DFT results

We ran HISS on an O vacancy near the interface of amorphous HfO2 on amorphous Al2O3 (5.5 Å into the amorphous HfO2 from interface 1, total charge +2, reaction: H in the O vacancy + H on a nearby anion → the vacancy + H2) (remark: one path at one site in one model; the reactants have a lower arrangement; not checked against measurements) and found that its forward barrier is 0.33 eV and its reaction energy (final less initial state) is 0.01 eV. We ran HISS on a regular Zn-O bond near the interface of amorphous SiO2 on amorphous InGaZnO4 (model 2) (0.1 Å into the amorphous SiO2 from interface 1, total charge 0, reaction: Zn-O + H2O → Zn-OH + H-O) (remark: one path at one site in one model; not checked against measurements) and found that its forward barrier is 0.09 eV, its reverse barrier is 0.71 eV and its reaction energy (final less initial state) is -0.62 eV. When a Si dangling bond (backed by three Si, a centre of the Pb family) near the interface of Si2N2O on Si(001) (0.8 Å into the Si from interface 1, total charge 0, reaction: Si-H + HF → Si-F + H2) is calculated with HSE06 hybrid DFT (remark: one path at one site in one model; an end point may not be fully relaxed; more than one step, with one saddle converged; the path dips below its start; not checked against measurements), the forward barrier is 0.43 eV. We ran HISS on a near-interface Ge dangling bond backed by three O, GeO$_2$ on Ge(001) (3.7 Å into the amorphous GeO2 from interface 2, total charge 0, reaction: Ge-H + HF → Ge-F + H2) (remark: one path at one site in one model; not checked against measurements) and found that its forward barrier is 2.00 eV, its reverse barrier is 1.96 eV and its reaction energy (final less initial state) is 0.04 eV. We ran HSE06 hybrid DFT on missing O atom near the interface of amorphous HfO$_2$ with amorphous In$_3$GaZn$_2$O$_8$ (6.0 Å into the amorphous HfO2 from interface 2, total charge +2, reaction: H in the O vacancy + H on a nearby anion → the vacancy + H2) (remark: one path at one site in one model; not checked against measurements) and found that its forward barrier is 1.94 eV, its reverse barrier is 0.47 eV and its reaction energy (final less initial state) is 1.47 eV. We ran r2SCAN meta-GGA on a Ga dangling bond (backed by three N) near the interface of SiO2 on GaN(1-100) (0.7 Å into the GaN from interface 2, total charge 0, reaction: Ga• + H2 → Ga-H + H) (remark: one path at one site in one model; a doubtful saddle; no saddle lies above both ends; not checked against measurements) and found that its forward barrier is 1.22 eV. When an O vacancy near the Si(001)/SiO$_2$ boundary (model no. 2) (1.4 Å into the Si from interface 1, total charge 0, reaction: Si-Si + H2O → Si-OH + H-Si) is calculated with r2SCAN meta-GGA (remark: one path at one site in one model; may include a change elsewhere in the stack; not checked against measurements), the forward barrier is 1.29 eV, the reverse barrier is 1.36 eV and the reaction energy (final less initial state) is -0.07 eV. We ran RPBE on silicon dangling bond with two Si neighbors and one O neighbor, near the interface of a HfO$_2$/SiO$_2$ bilayer on Si(001) (0.6 Å into the Si from interface 1, the upper (001) face of Si against SiO2, total charge 0, reaction: Si• + HF → Si-F + H) (remark: one path at one site in one model; the released atom ends up bonded, not free; not checked against measurements) and found that its forward barrier is 1.72 eV, its reverse barrier is 1.43 eV and its reaction energy (final less initial state) is 0.30 eV. We ran HSE06 hybrid DFT on a Si dangling bond (backed by two Si and one Ge) near the interface of HfO2/SiO2 on Si0.75Ge0.25(001) strained to Si (0.4 Å into the Si0.75Ge0.25 from interface 1, the upper (001) face of Si0.75Ge0.25 against SiO2, total charge 0, reaction: Si• + H2O → Si-OH + H) (remark: one path at one site in one model; the released atom ends up bonded, not free; the start differs between HSE06 and r2SCAN; not checked against measurements) and found that its forward barrier is 1.07 eV. When normal Si-O bond near the interface of a-HfO$_2$ on a-SiO$_2$ (1.3 Å into the amorphous SiO2 from interface 1, total charge 0, reaction: Si-O + H2 → Si-H + H-O) is calculated with HSE06 hybrid DFT (remark: one path at one site in one model; not checked against measurements), the forward barrier is 3.99 eV. We ran HSE06 hybrid DFT on missing O atom near the interface of amorphous ZrO$_2$ with amorphous Al$_2$O$_3$ (5.2 Å into the amorphous Al2O3 from interface 1, total charge +1, reaction: H in the O vacancy → the vacancy + H on a nearby anion) (remark: one path at one site in one model; not checked against measurements) and found that its forward barrier is 1.46 eV, its reverse barrier is 1.10 eV and its reaction energy (final less initial state) is 0.36 eV. When regular O site near the interface between amorphous InGaZn$_4$O$_7$ and amorphous Al$_2$O$_3$ on top of it (0.7 Å into the amorphous Al2O3 from interface 1, total charge +1, reaction: O-H → H on another O, sought towards the channel's middle) is calculated with HISS (remark: one path at one site in one model; not checked against measurements), the forward barrier is 0.09 eV, the reverse barrier is 0.30 eV and the reaction energy (final less initial state) is -0.21 eV. We ran r2SCAN meta-GGA on a C dangling bond back-bonded to three Si atoms near the interface of SiO$_2$ on the polar (0001) and (000-1) faces of 4H-SiC (0.8 Å into the 4H-SiC from interface 2, the C face, (000-1), of 4H-SiC against SiO2, total charge 0, reaction: C-H + H2O → C-OH + H2) (remark: one path at one site in one model; the reactants have a lower arrangement; not checked against measurements) and found that its forward barrier is 6.02 eV and its reaction energy (final less initial state) is 2.36 eV. We ran r2SCAN meta-GGA on missing O atom near the interface of amorphous HfO$_2$ with amorphous InGaZn$_4$O$_7$ (0.6 Å into the amorphous InGaZn4O7 from interface 1, total charge 0, reaction: the O vacancy + H2 → 2 H on its cations) (remark: one path at one site in one model; the H2 is bound to the site; the reactants have a lower arrangement; not checked against measurements) and found that its forward barrier is 0.03 eV. When a regular O atom near the interface of amorphous Al2O3 on amorphous InGaZnO4 (3.1 Å into the amorphous Al2O3 from interface 2, total charge +1, reaction: O-H → H on another O, sought towards the channel's middle) is calculated with HISS (remark: one path at one site in one model; may include a change elsewhere in the stack; not checked against measurements), the forward barrier is 0.20 eV. We ran HSE06 hybrid DFT on a near-interface Si dangling bond backed by three Si, HfO$_2$ on Si(001) (0.6 Å into the Si from interface 1, the upper (001) face of Si against HfO2, total charge 0, reaction: Si• + H2O → Si-OH + H) (remark: one path at one site in one model; the released atom ends up bonded, not free; an end point may not be fully relaxed; more than one step, with one saddle converged; not checked against measurements) and found that its forward barrier is 1.51 eV and its reverse barrier is 1.16 eV. We ran RPBE on a threefold-coordinated N with a dangling bond (bonded to two Si and one Ga) near Si$_3$N$_4$/GaN interfaces on polar GaN faces (1.1 Å into the amorphous Si3N4 from interface 1, the Ga face, (0001), of GaN against Si3N4, total charge 0, reaction: N• + H2 → N-H + H) (remark: one path at one site in one model; the released atom ends up bonded, not free; not checked against measurements) and found that its forward barrier is 0.21 eV. We ran HISS on an interface-adjacent O vacancy for o-Hf$_{0.5}$Zr$_{0.5}$O$_2$(100) on a-SiO$_2$ (0.3 Å into the orthorhombic Hf0.5Zr0.5O2 from interface 1, total charge +1, reaction: H in the O vacancy → the vacancy + H on a nearby anion) (remark: one path at one site in one model; not checked against measurements) and found that its forward barrier is 1.49 eV, its reverse barrier is 0.90 eV and its reaction energy (final less initial state) is 0.59 eV. When a regular Al-O bond near the interface of Al2O3 on Al0.25Ga0.75N(0001) (1.6 Å into the amorphous Al2O3 from interface 1, the Ga face, (0001), of Al0.25Ga0.75N against Al2O3, total charge 0, reaction: among the atoms of Al-O + H2O, a step that breaks Ga-O, O-Al, O-Al, Al-O and O-H and forms Ga-O, Al-O, O-H, O-Al, Al-O, Al-O and Al-O) is calculated with HSE06 hybrid DFT (remark: one path at one site in one model; a more direct path may be much lower; not checked against measurements), the forward barrier is 0.64 eV and the reverse barrier is 1.26 eV. When a regular Si-Si bond near the interface of SiO2 on relaxed Si0.25Ge0.75(001) (0.7 Å into the Si0.25Ge0.75 from interface 2, total charge 0, reaction: Si-Si + H2 → Si-H + H-Si) is calculated with HISS (remark: one path at one site in one model; a route with other bond changes is lower; not checked against measurements), the forward barrier is 1.84 eV and the reverse barrier is 2.23 eV. We ran r2SCAN meta-GGA on threefold-coordinated Si atom bonded to two N and one O, close to the Si$_4$O$_5$N$_2$/Si(001) interface (1.9 Å into the amorphous Si4O5N2 from interface 1, total charge 0, reaction: Si-H + H′2 → Si-H′ + HH′) (remark: one path at one site in one model; not checked against measurements) and found that its forward barrier is 2.73 eV, its reverse barrier is 2.74 eV and its reaction energy (final less initial state) is -0.01 eV. We ran r2SCAN meta-GGA on a Si dangling bond (backed by three Si) near the interface of SiO2 on Si0.75Ge0.25(001) strained to Si (0.8 Å into the Si0.75Ge0.25 from interface 2, total charge 0, reaction: Si• + H2O → Si-OH + H) (remark: one path at one site in one model; the bonds that change differ from those named; the released atom ends up bonded, not free; the reactants have a lower arrangement; not checked against measurements) and found that its forward barrier is 0.87 eV and its reaction energy (final less initial state) is -0.08 eV. When missing O atom near the interface of amorphous Al$_2$O$_3$ with amorphous InGa$_3$Zn$_2$O$_8$ (5.1 Å into the amorphous Al2O3 from interface 2, total charge +1, reaction: H in the O vacancy → the vacancy + H on a nearby anion) is calculated with HSE06 hybrid DFT (remark: one path at one site in one model; not checked against measurements), the forward barrier is 1.90 eV. When Si dangling-bond defect of the Si_2O≡Si type near the interface of Al$_2$O$_3$ on Si(001) (0.6 Å into the Si from interface 1, the upper (001) face of Si against Al2O3, total charge 0, reaction: Si-H → bare Si + H in a nearby bond) is calculated with r2SCAN meta-GGA (remark: one path at one site in one model; more than one step, with one saddle converged; the same calculation in HSE06 missed its lab check), the forward barrier is 2.85 eV and the reverse barrier is 0.80 eV.